* tetragonal La2IrPt3Si4 (lanthanum iridium platinum silicide) [P-4m2, tetragonal], neutral interstitial carbon, 40-atom simulation cell, with respect to the elemental phases: HSE06 hybrid DFT (remark: doubtful: it includes the strain energy of another functional's geometry) energy of formation 2.7 eV